Calculated properties

- surface-bound SiHCl₂ on silicon-terminated tetragonal MoSi₂(112): RPBE//rev-vdW-DF2 (remark: the same calculation in rev-vdW-DF2 missed its lab check; some starts fell apart, so it may be short-lived) ΔE_form with HCl, SiH₄ and H₂ gases as the energy reference -1.91 eV
- single H atom bound to the Ru(101̄5) slab already carrying 2.4 C2H5C5H4 fragments per nm², lateral cell area: 1.69 nm²: rev-vdW-DF2 (remark: this method missed its lab check on clean surfaces) H₂(g)-referenced formation energy -0.52 eV
- fluorine incorporated in place of oxygen in a low-density amorphous InGaZnO₄ network (mass density 5.24 g/cm³), O position with first-shell Ga at 1.80, 1.87 Å and Zn at 1.95 Å in the undefected host, E_F at the CB minimum, (1/2)F₂ and (1/2)O₂ as energy references: DFT-r2SCAN (remark: a learned potential made the glass; not checked against measurements; one site in one model; the ion has left its site, so it's more like an interstitial near a neutral vacancy) charged-state formation energy (q = -1) 0.34 eV
- CHCHCCHO adsorbate on Ir(111): optB88-vdW//rev-vdW-DF2 (remark: the same calculation in rev-vdW-DF2 missed its lab check) ΔE_form with CH₄, H₂O and H₂ gases as the energy reference 4.05 eV
- H interstitial near the amorphous HfO₂/amorphous InGaZn₄O₇ interface, host a-HfO₂, depth from interface 2: 5.8 Å, bonded neighbors: 1 O at q = +1, 2 Hf at q = -1, Fermi level: VBM of a-InGaZn₄O₇, reservoir: H₂ molecules: DFT-HSE06 (remark: one site in one model; not checked against measurements) ΔH_f (q = 0) 2.48 eV, ΔH_f (q = -1) 4.53 eV
- chlorine substituting for oxygen in amorphous indium gallium zinc oxide (In:Ga:Zn = 2:1:2), Fermi level at E_c, reference states 1/2 Cl₂ and 1/2 O₂, first shell of the O site before defect formation: Zn 1.88 Å, Ga 2.07 Å, In 2.16 Å, In 2.34 Å: DD-PBE0 (remark: a learned potential made the glass; not checked against measurements; one site in one model) charged-state formation energy (q = +1) 2.31 eV, charged-state formation energy (q = -1) 2.75 eV
- O interstitial near the amorphous Al₂O₃/amorphous InGa₃Zn₂O₈ interface, host a-Al₂O₃, depth from interface 2: 2.9 Å, bonded neighbors: 2 O at q = +2, 3 Al at q = -2, Fermi level: VBM of a-InGa₃Zn₂O₈, reservoir: O₂ molecules: HISS (remark: one site in one model; not checked against measurements) ΔH_f (q = +2) -1.64 eV, ΔH_f (q = +1) -1.01 eV, ΔH_f (q = 0) 1.19 eV, ΔH_f (q = -1) 4.17 eV, ΔH_f (q = -2) 6.85 eV
- BBB surface species on a RuAl(100) slab with aluminum termination: rev-vdW-DF2 (remark: this method missed its lab check) ΔE_f [BH₃(g)/H₂(g) reference] -1.17 eV
- SiClCH₃ adsorbate on Cu(111): rev-vdW-DF2 (remark: this method missed its lab check) formation energy w.r.t. CH₄(g) + SiH₄(g) + HCl(g) + H₂(g) -1.03 eV
- C2 adsorbate on W(110): RPBE//rev-vdW-DF2 (remark: the same calculation in rev-vdW-DF2 missed its lab check) ΔE_f [CH₄(g)/H₂(g) reference] 1.85 eV
- chlorine interstitial defect in amorphous In-Ga-Zn oxide of metal composition In:Ga:Zn = 3:1:1, site that at charge -1 holds Cl as chloride bridging one Zn cation at 2.36 Å and two In cations at 2.60 and 2.62 Å, Fermi energy at the conduction band bottom, half of one Cl₂ molecule as reference: HSE06 (relaxed in HSE06) (remark: a learned potential made the glass; not checked against measurements; one site in one model; includes a lasting rearrangement of the glass) charged-state formation energy (q = -1) -0.89 eV
- Ti(CH3)2Cp adsorbed on Al-terminated Al3Ti(110): rev-vdW-DF2 (remark: this method missed its lab check) formation energy relative to Ti(s), CH₄(g) and H₂(g) 5.21 eV
- MoH(CO)₂ adsorbate on Mo(110): RPBE//rev-vdW-DF2 (remark: the same calculation in rev-vdW-DF2 missed its lab check) formation energy w.r.t. Mo(s) + CH₄(g) + H₂O(g) + H₂(g) 2.40 eV
- CH₃CNCH₃ adsorbed on the Ni/Si termination of NiSi(111): RPBE//rev-vdW-DF2 (remark: the same calculation in rev-vdW-DF2 missed its lab check) ΔE_form with CH₄, NH₃ and H₂ gases as the energy reference 3.06 eV
- CH2C(CH)NCH adsorbed on Si-terminated CoSi2(111): rev-vdW-DF2 (remark: this method missed its lab check) ΔE_form with CH₄, NH₃ and H₂ gases as the energy reference 5.16 eV
- amorphous indium zinc oxide (In:Zn = 1:2) with self-trapped holes forming a peroxide defect of charge +2, on atoms within a few Å of an O site at the top of the valence band, originally bonded to Zn at 1.91 Å, Zn at 2.00 Å, In at 2.11 Å, Zn at 2.40 Å, Fermi level at the conduction band minimum, against the perfect film: HISS (remark: a learned potential made the glass; not checked against measurements, and a related check on crystals missed; one site in one model) charged-state formation energy (q = +2) 3.44 eV
- N(CH3)2 adsorbed on Rh(111) precovered with 6.0 N per nm², 1.01 nm² cell: rev-vdW-DF2 (remark: this method missed its lab check on clean surfaces; the layer has a lower arrangement that the search missed) ΔE_form with CH₄, NH₃ and H₂ gases as the energy reference 1.61 eV, change in E_ads with respect to the pristine surface (positive = less strongly bound) 0.48 eV
- interstitial O in amorphous In-Ga-Zn oxide (In:Ga:Zn = 1:3:6), at a site where it rests at charge 0 as a peroxide ion, with O bonded to Zn at 1.92 Å, Zn at 1.95 Å, Zn at 2.24 Å, and O bonded to Zn at 1.98 Å, Zn at 2.10 Å, Fermi level at the conduction band minimum, against ½O2: HSE06 (relaxed in HSE06) (remark: a learned potential made the glass; not checked against measurements, and a related check on crystals missed; one site in one model) charged-state formation energy (q = 0) 1.18 eV
- adsorbed H atom on the mixed Al–Ni termination of NiAl(110) in the presence of preadsorbed O (8.5 atoms nm⁻²), lateral cell area: 0.94 nm²: RPBE//rev-vdW-DF2 (remark: the same calculation in rev-vdW-DF2 missed its lab check on clean surfaces) H₂(g)-referenced formation energy 0.16 eV, change in E_ads with respect to the pristine surface (positive = less strongly bound) 0.34 eV
- Ta(NH₃)F₃ adsorbed on the N-terminated (101̄1) surface of ε-TaN: optB88-vdW//rev-vdW-DF2 (remark: the same calculation in rev-vdW-DF2 missed its lab check) formation energy w.r.t. Ta(s) + HF(g) + NH₃(g) + H₂(g) -6.93 eV
- Rh(C₂H₄) adsorbed on the Al/Rh termination of RhAl(110): rev-vdW-DF2 (remark: this method missed its lab check) formation energy relative to Rh(s), CH₄(g) and H₂(g) 2.00 eV
- Si₄O₅N₂/Si(001) interface with a nearby nitrogen vacancy, 4.1 Å into the amorphous Si₄O₅N₂ from interface 1, site bonded to 3 Si, E_F at the VBM of Si, vs. N₂ molecules: HISS (remark: one site in one model; the defect moves or rebonds away from this site; not checked against measurements) ΔH_f (q = -1) 6.26 eV
- adsorbed NH on Al-terminated θ-CuAl₂(001): rev-vdW-DF2 (remark: this method missed its lab check) ΔE_f [NH₃(g)/H₂(g) reference] -1.33 eV
- TiCl₂ adsorbed on the silicon-terminated (021) face of the C49 polymorph of TiSi₂ (a axis shortest, b axis longest): optB88-vdW//rev-vdW-DF2 (remark: the same calculation in rev-vdW-DF2 missed its lab check) formation energy relative to Ti(s), HCl(g) and H₂(g) -3.90 eV